Computed values

r2SCAN predicts that Li2MnSnS4 (Pna21) has an EFG tensor eigenvalue Vzz for Mn of -0.83 ×10²¹ V/m², an EFG asymmetry (Mn) of 0.25, an absolute value of the nuclear quadrupole coupling constant of manganese of 6.63 MHz, a highest nuclear quadrupole resonance frequency of manganese of 1.96 MHz, an EFG tensor eigenvalue Vzz for Sn of 0.88 ×10²¹ V/m² and an EFG asymmetry (Sn) of 0.39. r2SCAN predicts that ErCoGe2 (Cmcm) has an unscreened Drude ħω_p of 4.76 eV, a lowest bare plasma energy over all polarisations of 2.77 eV, a lowest bulk plasmon energy of 16.92 eV, an αs (opaque sample) of 47 %, a T_vis of a 10 nm film of 37 % and a hyperbolic bandwidth of 0.00 eV. r2SCAN+rVV10 gives BaGaSbS4 (P2_1/m) an elastic tensor component C46 of -1.9 GPa. r2SCAN+rVV10 predicts that LaFeB (P4/nmm) has a CIE 1976 lightness of 75, an a* of 4, a CIE 1976 b* coordinate of 0.00 and a chroma in the CIE L*a*b* colour space of 4. r2SCAN predicts that FrBe2F5 (C2) has an average volume per atom of 16 Å³ per atom. r2SCAN+rVV10 predicts that C14H26N2O10 (P1) has a bulk modulus K of 19 GPa. r2SCAN gives Au4InSn2Sb (I4/mmm) a bulk modulus K of 83 GPa. r2SCAN gives SrPdGa3 (Cmcm) (remark: metallic, and in good metals electrons carry most of the heat) a carrier thermal conductivity at room temperature according to the Wiedemann–Franz law of 33 W/(m·K), a B/G of 1.82, a compressional wave velocity of 4.42 km/s, a shear sound velocity of 2.49 km/s, an average elastic wave velocity vm of 2.77 km/s, a characteristic Debye temperature Θ of 303 K and a κ_min of 0.71 W/(m·K). r2SCAN gives Ti2AlN (R-3m) an ε1 at 633 nm of 4.9 and an imaginary part of the relative permittivity at 633 nm of 19. r2SCAN+rVV10 predicts that CuSbF5 (C2/c) has a D_calc of 4.72 g/cm3. r2SCAN gives ScAuGe (F-43m) a 3d-projected electron count per Sc site in the occupied bands of 1.8, a Sc 3d-band center vs. VBM (occupied states) of -2.67 eV, a 5d-projected electron count per Au site in the occupied bands of 9.5, an Au 5d-band center vs. VBM (occupied states) of -5.89 eV, a 4s-projected electron count per Ge site in the occupied bands of 1.6 and a Ge 4s-band center vs. VBM (occupied states) of -8.84 eV. r2SCAN predicts that CrNi2Ru (Pmmn) has an absolute value of the nuclear quadrupole coupling constant of nickel of 4.43 MHz, a highest nuclear quadrupole resonance frequency of nickel of 2.25 MHz, an EFG tensor eigenvalue Vzz for Ru of -2.93 ×10²¹ V/m², an EFG asymmetry (Ru) of 0.78, an absolute value of the nuclear quadrupole coupling constant of ruthenium of 32.5 MHz and a highest nuclear quadrupole resonance frequency of ruthenium of 8.93 MHz. r2SCAN gives RhIrZn4Ge2 (P-6m2) an average Bader volume of Rh of 18.1 Å^3, an average Bader volume of Ir of 20.8 Å^3, an average Bader volume of Zn of 13.0 Å^3 and an average Bader volume of Ge of 15.7 Å^3. r2SCAN predicts that MgMnRh2 (Fm-3m) has a net magnetization of 0.0 Bohr magnetons per atom. r2SCAN gives RhPdGe2 (Pmn2_1) a 4d-projected electron count per Rh site in the occupied bands of 8.4, a normalized first moment of the occupied Rh 4d projected density of states about EF of -2.88 eV, a 4d-projected electron count per Pd site in the occupied bands of 9.2, a normalized first moment of the occupied Pd 4d projected density of states about EF of -4.03 eV, a 4s-projected electron count per Ge site in the occupied bands of 1.4 and a normalized first moment of the occupied Ge 4s projected density of states about EF of -9.07 eV. r2SCAN predicts that UCrP (P21/m) has a 6d-projected electron count per U site in the occupied bands of 2.7, a normalized first moment of the occupied U 6d projected density of states about EF of -3.35 eV, a 5f-projected electron count per U site in the occupied bands of 3.2, a normalized first moment of the occupied U 5f projected density of states about EF of -0.93 eV, a 3d-projected electron count per Cr site in the occupied bands of 5.1 and a normalized first moment of the occupied Cr 3d projected density of states about EF of -2.41 eV. r2SCAN+rVV10 gives BaPd2Sb (Pmmn) an elastic tensor component C44 of 9.5 GPa, an elastic tensor component C55 of 16.8 GPa and an elastic tensor component C66 of 22.2 GPa. r2SCAN gives TaNbO5 (Cc) an elastic tensor component C44 of 34.2 GPa, an elastic tensor component C55 of 50.7 GPa, an elastic tensor component C66 of 52.5 GPa, an elastic tensor component C15 of 37.3 GPa, an elastic tensor component C25 of 26.5 GPa and an elastic tensor component C35 of 34.8 GPa. r2SCAN predicts that YRhGa2 (Cmcm) has an Im ε_inter at ħω = 0.5 eV of 45, an Im ε_inter at ħω = 0.75 eV of 39, an Im ε_inter at ħω = 1 eV of 26, an Im ε_inter at ħω = 1.25 eV of 18, an Im ε_inter at ħω = 1.5 eV of 16 and an Im ε_inter at ħω = 2 eV of 17. r2SCAN predicts that LaScGe (I4/mmm) has an absolute value of the nuclear quadrupole coupling constant of scandium of 7.48 MHz, a highest nuclear quadrupole resonance frequency of scandium of 1.58 MHz, an EFG tensor eigenvalue Vzz for Ge of -0.50 ×10²¹ V/m², an EFG asymmetry (Ge) of 0.00, an absolute value of the nuclear quadrupole coupling constant of germanium of 2.36 MHz and a highest nuclear quadrupole resonance frequency of germanium of 0.393 MHz. r2SCAN predicts that Eu4Ir (I4_1/amd) has an absolute value of the spin moment μS at the Eu site (SOC included) of 6.78 μ_B, an absolute value of the spin moment μS at the Ir site (SOC included) of 0.27 μ_B and a total spin magnetic moment with spin-orbit coupling of 29.14 μB per formula unit. r2SCAN predicts that CaV2O6 (C2/m) has an absolute value of the nuclear quadrupole coupling constant of vanadium of 5.76 MHz and a highest nuclear quadrupole resonance frequency of vanadium of 1.14 MHz. r2SCAN gives Sc6ON5 (C2/m) an elastic tensor component C11 of 431 GPa, an elastic tensor component C12 of 102 GPa, an elastic tensor component C13 of 97.3 GPa, an elastic tensor component C22 of 433 GPa, an elastic tensor component C23 of 98.2 GPa and an elastic tensor component C33 of 436 GPa. r2SCAN+U+rVV10 gives C12H16I3KMnO15 (P1) a manganese site moment of 4.28 μ_B. r2SCAN gives La8Co3Rh (Cm) a density of states at the Fermi level of 0.73 per eV per atom. r2SCAN predicts that BiSc(BO3)2 (R-3) has a hole effective mass in the ab plane of 1.8 m_0 and a m*h,∥c of 3.5 m_0. r2SCAN predicts that Sn-119 Moessbauer spectrometry of Ir5Sn7 (I4mm) has an average isomer shift relative to CaSnO3 or SnO2 of 1.65 mm/s. r2SCAN gives VCrP4 (Cm) a 3d-projected electron count per V site in the occupied bands of 4.1, a normalized first moment of the occupied V 3d projected density of states about EF of -2.31 eV, a 3d-projected electron count per Cr site in the occupied bands of 5.4, a normalized first moment of the occupied Cr 3d projected density of states about EF of -2.51 eV, a 3p-projected electron count per P site in the occupied bands of 3.4 and a normalized first moment of the occupied P 3p projected density of states about EF of -4.42 eV. r2SCAN gives YPd2Al3 (P6/mmm) (remark: metallic, and in good metals electrons carry most of the heat) a carrier thermal conductivity at room temperature according to the Wiedemann–Franz law of 50 W/(m·K), a B/G of 1.71, a compressional wave velocity of 6.02 km/s, a shear sound velocity of 3.45 km/s, an average elastic wave velocity vm of 3.83 km/s, a characteristic Debye temperature Θ of 439 K and a κ_min of 1.1 W/(m·K). r2SCAN gives ScNiIrZn (Pmmm) an average volume per atom of 14 Å³ per atom. r2SCAN gives Tl2U3TiO12 (R-3m) a density-of-states mass of conduction electrons of 6.9 m_0, a CB effective density of states at room temperature of 4.6e+20 cm^-3, an energy difference between the first and second conduction bands of 0.06 eV, a mh of 2.9 m_0, a hole density-of-states effective mass of 8.3 m_0 and a VB effective density of states at room temperature of 6e+20 cm^-3. r2SCAN+rVV10 predicts that C3H6N2O (I4_1/a) has an average C Bader charge of 0.90 e, an average H Bader charge of 0.19 e, an average O Bader charge of -1.29 e and an average N Bader charge of -1.26 e.